When BiCo2NaO6 [P4mm] is calculated with PBE+U, the heat of formation is -1.3 eV atom⁻¹.
When the barium zirconium titanium oxide Ba$_{2}$ZrTiO$_{6}$ [Fm-3m, cubic] is calculated with DFT-LDA, the heat of formation is -3.6 eV atom⁻¹.